First-principles data

[MACE-MPA-0 (machine-learned potential)] Cu2PdO4 (space group C2/c), V_{O}× (site 1 of 2), supercell size: 28 atoms, reference: pure elements: formation energy E_f = 0.7 eV
[PBE] MoW3Se3S3Te2 (space group Pm): harmonic average of the effective mass of holes over crystal directions = 0.934 m_e
[PBEsol] ZnCdMg2O4 (space group Pm): average distance from O to its 4 nearest neighbors = 2.035 Å
[PBE] GaIn4P2As3(100) surface (space group Imm2), 4.2 Å thick film: mean distance to the closest neighbouring atom = 2.522 Å, z_max − z_min of the slab's atomic positions = 3.084 Å, minimum atomic pair distance r_min = 2.437 Å
[PBE] WTaN2 (space group Pmm2), C_{N} (next to 6 Ta), sublattice concentration 1/12: substitution energy = 0.4 eV
[PBE] CdSnO3 (space group C2/m) (remark: doubtful): harmonic average of the effective mass of holes over crystal directions = 2.074 m_e
[MACE-MPA-0 (machine-learned potential)] TiRu3O8 (space group R-3), neutral H interstitial, 24-atom cell, from the pure elements: formation energy E_f = -0.9 eV
[PBE] tetragonal CsO2(100) surface, 8.9 Å thick film: mean distance to the closest neighbouring atom = 1.897 Å, z_max − z_min of the slab's atomic positions = 6.428 Å, minimum atomic pair distance r_min = 1.317 Å